Calculated properties

r²SCAN run on single interstitial Ir atom in a-Al2SiO5, for q = -1, averaged over cells with only the lowest-energy site of each counted (remark: a learned potential made the glass) finished: Bader charge on the Ir atom = -0.93 e, total spin moment of the cell = 0.0 μ_B
r2SCAN on r2SCAN+rVV10 geometries run on (2×2) phase of fcc-site O on Ir(111) at 1/4 ML coverage, surface Ir atom (bonded to 9 Ir, and to O of the adsorbate; 1.2 Å below the adsorbate-free surface's top heavy atom) beside intact adsorbed tBuOH, surface coverage 0.98 nm⁻² finished: ground-state Bader charge of Ir = 0.13 e, atoms-in-molecules (AIM) charge on Ir with the core vacancy present and its charge counted = -0.03 e
r²SCAN run on Ti2AlN (P63/mmc), Ir migration by the vacancy mechanism, on Al's site, paired with a vacancy of Al finished: Q_Bader(Ir), lowest-energy state = -2.99 e, μ(Ir) in the lowest-energy state = 0.03 μ_B, ground-state relaxation volume = -2.9 Å³, shortest Ir–Ti interatomic distance in the most stable configuration = 2.77 Å, shortest Ir–Al interatomic distance in the most stable configuration = 2.82 Å
r²SCAN run on an extra Ir atom in amorphous Si2N2O, charge 0, mean over cells' lowest sites (remark: a learned potential made the glass; the guest binds to a flaw of the glass in some cells) finished: Bader charge on the Ir atom = -0.36 e, total spin moment of the cell = 1 μ_B